Simulation summary

Within rev-vdW-DF2 with HSE06 band edges, a B interstitial in cubic CeO₂ (with the pure elements as reservoirs) (remark: a lower state may be missing; not checked against measurements) is found to have an energy of defect formation with the Fermi level at the gap centre of -1.48 eV and an energetically most favorable charge state, Fermi level halfway between VBM and CBM of 3 e.

Na on the Sc site in cubic O₃Sc₂ (on the 8a site with 6 O neighbours at a mean 2.12 Å, with the pure elements as reservoirs) was studied in DFT-HSE06 (remark: a hybrid suits this metal reservoir poorly; not checked against measurements), where its energy of defect formation with the Fermi level at the gap centre equals 6.41 eV, its energetically most favorable charge state, Fermi level halfway between VBM and CBM equals -2 e, its formation energy in the +2 charge state with the Fermi level at the valence band maximum equals 8.51 eV, its formation energy in the +1 charge state with the Fermi level at the valence band maximum equals 9.10 eV, its formation energy in the 0 charge state with the Fermi level at the valence band maximum equals 9.71 eV and its formation energy in the -2 charge state with the Fermi level at the valence band maximum equals 12.12 eV.